Calculated properties

* BaZnPF [#129]: LAK formation energy per atom -2.1 eV atom⁻¹
* InGa2Al2Sb5 [Imm2]: TPSS (remark: doubtful: it includes the strain energy of another functional's geometry) formation energy per atom -0.1 eV atom⁻¹
* CrTa3N4 [#166]: MACE-MPA-0 (machine-learned potential) formation energy per atom -0.8 eV atom⁻¹
* lanthanum lutetium oxide (LaLuO3) [#156]: LDA (remark: doubtful: it includes the strain energy of another functional's geometry) formation energy per atom -3.7 eV atom⁻¹
* PbAl2ZrO6 [#123]: r2SCAN formation energy per atom -2.8 eV atom⁻¹
* InGaAlSb3 [#8]: PET-OMAD-S+D3(BJ) (machine-learned potential) formation energy per atom 0.0 eV atom⁻¹
* Cd4SSe3 [#156]: LDA (remark: doubtful: it includes the strain energy of another functional's geometry) formation energy per atom -0.5 eV atom⁻¹
* Sr2BiNbO6 [#123]: PBE formation energy per atom -2.2 eV atom⁻¹
* ZrTa2C3 [P21/m]: LDA (remark: doubtful: it includes the strain energy of another functional's geometry) formation energy per atom -0.8 eV atom⁻¹
* Ta3VO10 [#6]: r2SCAN formation energy per atom -2.9 eV atom⁻¹
* NaAlSiO4 [#173]: r2SCAN formation energy per atom -3.0 eV atom⁻¹ [measured: NaAlSiO4 (nepheline, P63): formation enthalpy = -2092.1 kJ/mol (298.15 K)]
* YScGa2N4 [#166]: PBEsol formation energy per atom -1.0 eV atom⁻¹
* magnesium germanium nitride (MgGeN2) [#156]: LDA formation energy per atom -0.7 eV atom⁻¹
* SnTa4C3Ge2 [#156]: PET-MAD-S 1.6 (machine-learned potential) (remark: doubtful: it relaxed to a cell whose proportions differ from the given one's by over 8%) formation energy per atom 0.3 eV atom⁻¹
* Au3Cu [Pm-3m]: PET-OMAD-S (machine-learned potential) formation energy per atom 0.0 eV atom⁻¹ [measured: Au3Cu (phase not stated): formation enthalpy = -16.1 kJ/mol, or -0.0417 eV/atom (298 K)]
* 211 MAX phase Nb2AlC: LDA (remark: doubtful: it includes the strain energy of another functional's geometry) formation energy per atom -0.6 eV atom⁻¹